Calculated properties

crystal  space group  case  measured  method  result
hexagonal CuNi5  P-6m2  -  -  GAM  electronic DOS in a window of about ±0.2 eV centered on the Fermi energy 1.730 states/eV per atom; DOS spin polarization near E_F -82.39 %; maximum site-projected spin moment 0.698 μB
rhombohedral CaBaSbBr  R-3m  neutral interstitial antimony, 32-atom supercell  -  r²SCAN  maximum host-atom displacement Δr_max 0.265 Å
monoclinic RuCa2Si2(010) surface  C2/m  4.3-Å-thick slab  -  r²SCAN  average nearest-neighbor distance 2.533 Å; distance between the top and bottom atomic planes of the slab 3.151 Å; shortest interatomic distance d_min 2.247 Å
zircon gadolinium orthovanadate  -  substitutional carbon impurity at the oxygen site, 1 out of 24  -  r²SCAN  calculated largest gap near E_F 1.687 eV; calculated E_LUMO − E_HOMO 1.687 eV
triclinic As2SSe2  P-1  substitutional lead impurity at the arsenic site (next to 3 Se), 1 out of 12  undoped As2SSe2 (amorphous): optical gap 1.94 eV  HSE06+D3(BJ)  calculated largest gap near E_F 0.473 eV; calculated E_LUMO − E_HOMO 0.000 eV
rhombohedral Al3InAs3Sb  R3m  -  -  PBEsol  C13 34.21 GPa; C33 120.5 GPa; C44 28.33 GPa; ν_H 0.277; H_V (empirical estimate) 4.896 GPa; polycrystalline longitudinal sound velocity 4.908 km s⁻¹
rhombohedral Cd3MgS2Se2  R3m  -  -  MACE-MPA-0 (machine-learned potential)  formation energy from the elements -0.80 eV atom⁻¹
orthorhombic WMnAl2O8(010) surface  Cmmm  9.7-Å-thick slab  -  r²SCAN  maximum site-projected spin moment 2.647 μB